Crystal, System, Functional, Remark, Result
Zn in place of one Si atom 5.0 Å below the Si/Ti-terminated TiSi(210) surface, axes b < c < a, rev-vdW-DF2, this method missed its lab check on pure metals, "substitution energy (Zn taken from solid Zn, Si returned to solid Si) 1.18 eV"
single zinc atom substituted into the ruthenium lattice 2.3 Å beneath the (101̄1) face, -, rev-vdW-DF2, this method missed its lab check on pure metals, "substitution energy (Zn taken from solid Zn, Ru returned to solid Ru) 0.71 eV; segregation energy (from the like site 4.4 Å deep, negative if this site is favored) 0.20 eV"
stepped Mo(321) with one Mo atom at a depth of 4.0 Å replaced by H, "H off-centre in the vacancy, vacancy formation energy included", rev-vdW-DF2, this method missed its lab check on pure metals, "substitution energy (H taken from gaseous ½ H2, Mo returned to solid Mo) 2.51 eV"
In_Ti defect at a depth of 1.3 Å in Si-terminated C49-TiSi₂(021), "a < c < b, In relaxes to an off-lattice position", BEEF-vdW on rescaled rev-vdW-DF2 geometries, the same calculation in rev-vdW-DF2 missed its lab check on pure metals; the real surface would probably be partly covered by its own adatoms, "substitution energy (In taken from gaseous InH3 minus 3/2 H2, Ti returned to solid Ti) 0.38 eV"
"Ag_Ta in ε-TaN(101̄1) (N termination, site depth 3.3 Å)", -, BEEF-vdW on rescaled rev-vdW-DF2 geometries, the same calculation in rev-vdW-DF2 missed its lab check on pure metals, "substitution energy (Ag taken from solid Ag, Ta returned to solid Ta) 4.70 eV"
substitutional Hf replacing one Ti atom at a depth of 2.2 Å beneath the TiN(100) surface, -, rev-vdW-DF2, this method missed its lab check on pure metals, "substitution energy (Hf taken from solid Hf, Ti returned to solid Ti) 0.48 eV; segregation energy (from the like site 4.2 Å deep, negative if this site is favored) 0.23 eV"
substitutional Zn at a top-layer Si site of Ni/Si-terminated NiSi(010), unit cell with b < a < c, rev-vdW-DF2, this method missed its lab check on pure metals, "substitution energy (Zn taken from solid Zn, Si returned to solid Si) 0.19 eV; segregation energy (from the like site 5.0 Å deep, negative if this site is favored) -0.51 eV"